Calculated properties

| Formula | System | Theory | Remark | Nuclear quadrupole coupling constant C_Q of ¹⁷O [MHz] | η_Q |
|---|---|---|---|---|---|
| low-density amorphous structure of InGaZnO₄ at 5.24 grams per cubic centimetre | O atom (bonded to 3 In and 1 Ga; 3.04 Å from the defect) (the higher in coupling of 2 such) at an O vacancy holding one H (charge +1; as H on metal; the missing O was bonded to 2 Ga and 1 Zn; nearest metals Ga at 1.8 Å, Ga at 2.1 Å, Zn at 2.7 Å, In at 3.6 Å and In at 3.9 Å) | r2SCAN | such values missed their lab check; a learned potential made the glass | 2.60 | 0.26 |